- Li$_{2}$PdBr$_{4}$ (lithium tetrabromopalladate(II)) in C2/m, no. 12: HSE06 computed band-gap energy 1.84 eV
- Cs$_{2}$MgTe$_{2}$ (cesium magnesium telluride) in Ibam, no. 72: HSE06 computed band-gap energy 3.12 eV
- intermetallic Zr$_{3}$Ga in Pm$\bar{3}$m, no. 221: r2SCAN computed band-gap energy 0.00 eV
- intermetallic Ni$_{3}$Pd$_{4}$ in C2/m, no. 12: r2SCAN computed band-gap energy 0.00 eV
- NbRbSBr$_{4}$ in P4/n, no. 85: HSE06 computed band-gap energy 2.81 eV
- YBiO$_{4}$ (yttrium bismuth oxide) in P2/c, no. 13: r2SCAN computed band-gap energy 1.18 eV
- Hg$_{2}$Sb$_{3}$Cl in C2/c, no. 15: DD-r2SCANH with spin-orbit coupling computed band-gap energy 1.08 eV
- ScGeTe$_{3}$ in R$\bar{3}$, no. 148: HSE06 computed band-gap energy 1.10 eV
- FeAl$_{31}$Bi$_{16}$Sb$_{16}$ (iron aluminum bismuth antimonide) in C2, no. 5: HSE06 computed band-gap energy 0.77 eV
- intermetallic Mn$_{2}$FeSn$_{3}$ in Cmmm, no. 65: r2SCAN computed band-gap energy 0.00 eV
- V2WO6 in P42/mnm: HSE06 computed band-gap energy 2.21 eV
- NaGdCl$_{4}$ (sodium gadolinium chloride) in P$\bar{1}$, no. 2: HSE06 computed band-gap energy 5.66 eV